Simulation summary

When tetragonal (P42/nmc) HfO2 with Sc on 6.25% of the cation sites and compensating vacancies on 1.56% of the O sites (clamped to the polar phase's (111) plane at -3% biaxial strain, in its own lowest orientation, one quasi-random Hf30Sc2O63 cell) is calculated with r2SCAN meta-GGA (remark: not checked against measurements; the tetragonal cell is distorted, and is tetragonal only on average), the shortest pseudocubic lattice parameter is 5.114 Å, the b$_{pc}$ (a$_{pc}$ ≤ b$_{pc}$ ≤ c$_{pc}$) is 5.117 Å and the longest edge of the pseudocubic cell is 5.261 Å.